Computed values

| Crystal | Symmetry | Case | Method | Remark | Result |
|---|---|---|---|---|---|
| As2P | C2/m | - | HSE06 + SOC | - | undoped conductivity over relaxation time (900 K) 0.0013 ×10¹⁸ per Ω m s |
| Ca<sub>2</sub>MgMoN<sub>4</sub> | Pmn2<sub>1</sub>, orthorhombic | holes | HSE06 + SOC | - | Seebeck coefficient at 900 K (doping 1e+18 per cm³) 782 μV/K; Seebeck coefficient at 900 K (doping 1e+19 per cm³) 584 μV/K; Seebeck coefficient at 900 K (doping 1e+20 per cm³) 386 μV/K; Seebeck coefficient at 900 K (doping 1e+21 per cm³) 196 μV/K |
| strontium zincate | R-3m, rhombohedral | at a temperature of 600 K | r²SCAN | - | median free path (heat carriers) 18 nm; median speed (heat carriers) 2.6 km/s; median lifetime (heat carriers) 6.3 ps |
| Mg<sub>2</sub>OSe | Pmmn, orthorhombic | - | r²SCAN | - | strongest infrared line 478 cm-1; strongest infrared line's intensity 685 km/mol; total infrared intensity 2521 km/mol; highest polar longitudinal frequency 617 cm-1 |
| Sn<sub>2</sub>SeS | Pmc2<sub>1</sub>, orthorhombic | - | r2SCAN and r2SCAN+rVV10 | signs depend on the cell's orientation | Pockels coefficient (r33) -7.39 pm/V; Pockels coefficient (r23) -2.34 pm/V; Pockels coefficient (r13) -1.12 pm/V; Pockels coefficient (r51) -0.95 pm/V; Pockels coefficient (r42) -0.95 pm/V |
| HfNi4As2 | P42/mnm | - | r²SCAN | - | phonon-limited resistivity at 300 K 48.0 μΩ cm |
| rhenium ditelluride | P-1, triclinic | electrons in the conduction band | r2SCAN + SOC | The undoped crystal's own electrons and holes change the coefficient by 10 μV/K or more up to 10¹⁹ per cm³ at 600 K and up to 10²⁰ at 900 K, and the second set's often at heavier doping and lower temperature too. Those values, of which some even have their sign reversed, hang on the gap, and on giving electrons and holes the same relaxation time. r2SCAN usually makes a gap too narrow. HSE06 gives these bands a gap of 0.81 eV | Seebeck coefficient at 300 K (doping 1e+18 per cm³) -587 μV/K; Seebeck coefficient at 300 K (doping 1e+19 per cm³) -390 μV/K; Seebeck coefficient at 300 K (doping 1e+20 per cm³) -203 μV/K; Seebeck coefficient at 300 K (doping 1e+21 per cm³) -63 μV/K |
| NbCoGe | F-43m, cubic | - | r²SCAN | without LO-TO splitting | top optical phonon 280 cm-1 |
| MgBe<sub>2</sub>Se<sub>3</sub> | Cc, monoclinic | at a temperature of 600 K | r²SCAN | - | lattice thermal conductivity (a) 8.9 W/(m K); lattice thermal conductivity (b) 8.5 W/(m K); lattice thermal conductivity (c) 8.7 W/(m K) |
| chalcopyrite silver aluminium diselenide | I-42d, tetragonal | - | r²SCAN | - | highest polar longitudinal frequency 389 cm-1 |
| thorium oxide telluride | P4/nmm, tetragonal | at a temperature of 600 K | r2SCAN+rVV10 | - | frequency below which heat is carried (50%) 65 cm-1; frequency below which heat is carried (90%) 283 cm-1 |
| Sr<sub>4</sub>TeSe<sub>3</sub> | P2/c, monoclinic | - | r2SCAN+rVV10 | - | mean on site force constant (Sr) 73 N/m; mean on site force constant (Te) 83 N/m; mean on site force constant (Se) 70 N/m |
| ZnAlSbTe | R3m, rhombohedral | holes | HSE06 + SOC | - | Seebeck coefficient at 600 K (doping 1e+18 per cm³) 522 μV/K; Seebeck coefficient at 600 K (doping 1e+19 per cm³) 329 μV/K; Seebeck coefficient at 600 K (doping 1e+20 per cm³) 160 μV/K; Seebeck coefficient at 600 K (doping 1e+21 per cm³) 53 μV/K |
| langasite-type Sr<sub>3</sub>Al<sub>3</sub>TaSi<sub>2</sub>O<sub>14</sub> | - | at a temperature of 300 K | r²SCAN | - | lattice thermal conductivity within one 100 nm grain (a) 1.9 W/(m K); lattice thermal conductivity within one 100 nm grain (b) 1.9 W/(m K); lattice thermal conductivity within one 100 nm grain (c) 3.0 W/(m K) |
| beta-beryllium monoxide | - | electrons in the conduction band | HSE06 + SOC | - | Seebeck coefficient at 900 K (doping 1e+18 per cm³) -567 μV/K; Seebeck coefficient at 900 K (doping 1e+19 per cm³) -370 μV/K; Seebeck coefficient at 900 K (doping 1e+20 per cm³) -183 μV/K |
| dialuminum trisulfide | Cc, monoclinic | at a temperature of 600 K | r²SCAN | - | lattice thermal conductivity within one 100 nm grain (a) 3.0 W/(m K); lattice thermal conductivity within one 100 nm grain (b) 2.3 W/(m K); lattice thermal conductivity within one 100 nm grain (c) 4.0 W/(m K) |